Computed values

r2SCAN run on (100) silicon substrate, originally bare with buckled dimers in a p(2×2) pattern, that has taken up 0.8 × 10¹⁴ HF/cm², recoil ejection of H from the surface, primary knock-on atom H, 0.07 Å deeper than the outermost atom, 1 H–Si bond to the slab, directed along the normal toward vacuum, 1.18 nm² cell, 0 K (remark: this method missed its lab check on differences between elements' cohesive energies) finished: rigid dissociation energy for loss of neutral H (no atoms relaxed) = 3.47 eV
r²SCAN+rVV10 on r²SCAN geometries run on Si0.5Ge0.5(100)-(2×1):H surface (initially one H per dimer atom) with HCl added at a coverage of 1.6 nm⁻², recoil ejection of Cl from the surface, 1.22 nm² slab at 0 K, outermost Cl launched along the outward normal, 1 bond to substrate Si (remark: not checked against measurements) finished: rigid dissociation energy for loss of neutral Cl (no atoms relaxed) = 4.23 eV
HSE06 on r²SCAN geometries run on a-SiO2 (free OH areal density 1.4 nm⁻²), recoil ejection of O from the surface, O bonded to 2 Si atoms of the slab and 0.64 Å lower than the highest atom, initial velocity along the outward normal, 1.45 nm² supercell, T = 0 K (remark: not checked against measurements; a learned potential made the glass) finished: rigid dissociation energy for loss of neutral O (no atoms relaxed) = 9.07 eV